GGA-PBEsol run on LuSbO4 [I4_1/amd, tetragonal] finished: compression modulus = 138 GPa
MACE-MPA-0+D3(BJ) (machine-learned potential) run on La2Sn2O5Se2 [I4/mmm, tetragonal] finished: compression modulus = 81 GPa
PET-OMat-S (machine-learned potential) run on Mo4GaC2P [P-6m2, hexagonal] finished: compression modulus = 188 GPa
MACE-MPA-0 (machine-learned potential) run on platinum gold sulfide PtAuS2 [P2/m, monoclinic] finished: compression modulus = 77 GPa
PET-OMAD-S (machine-learned potential) run on ordered Pd2Al1.5Ga1.5 [Pm, monoclinic], Pm ordered phase, 61% dissimilar pairs finished: compression modulus = 125 GPa
PET-MAD-S 1.6+D3(BJ) (machine-learned potential) run on ScB4Sb5 [I-4, tetragonal] finished: compression modulus = 76 GPa
MACE-MPA-0 (machine-learned potential) run on intermetallic FePd2PtNi4 [Pm, monoclinic] finished: compression modulus = 196 GPa
PET-OMat-S (machine-learned potential) run on Fe5GaGe2 [I4/mmm] finished: compression modulus = 162 GPa
SevenNet-0 (machine-learned potential) run on Ca2MgSO6 [Fm-3m, cubic] finished: compression modulus = 160 GPa
HSE run on YTaN2O [P4mm], at 10 GPa finished: compression modulus = 201 GPa
r²SCAN run on ordered BaSe0.8Te0.2 [I4/m, tetragonal], same cell size and shape as Sr5Se4Te finished: compression modulus = 72 GPa
PET-MAD-S 1.6 (machine-learned potential) run on tungsten niobium carbide W2Nb2C3 [C2/m, monoclinic] finished: compression modulus = 270 GPa
PET-MAD-S 1.6 (machine-learned potential) run on yttrium lead germanide Y4Pb5Ge [C2/m, monoclinic] finished: compression modulus = 55 GPa
PET-OMat-S (machine-learned potential) run on NiLi8 [I4/mmm] finished: compression modulus = 19 GPa
r²SCAN run on La3Pd4Ag4 [Immm] finished: compression modulus = 88 GPa
PET-OMat-S (machine-learned potential) run on intermetallic Ba2Ir3Pt [Cm, monoclinic] finished: compression modulus = 107 GPa
SevenNet-0 (machine-learned potential) run on Li2SnTe3 [Cm], Cm order finished: compression modulus = 18 GPa
GGA-PBEsol run on SrMg6Al2 [P4/mmm] finished: compression modulus = 40 GPa
LDA run on RuCo2NiAl2 [P3m1] (remark: doubtful) finished: compression modulus = 227 GPa
PET-OMat-S (machine-learned potential) run on intermetallic VNi5 [C2/m, monoclinic] finished: compression modulus = 201 GPa
GGA-PBEsol run on InGa3AsP3 [Amm2, orthorhombic] finished: compression modulus = 75 GPa
GGA-PBEsol run on dysprosium iron boride DyFe3B2 [P6/mmm, hexagonal] finished: compression modulus = 196 GPa
PET-MAD-S 1.6 (machine-learned potential) run on intermetallic HfIrGa5 [P4/mmm, tetragonal] finished: compression modulus = 98 GPa
EAM (force field) run on intermetallic MgPd2Ag [F-43m, cubic] (remark: doubtful: the cell is unstable against strain in DFT) finished: compression modulus = 119 GPa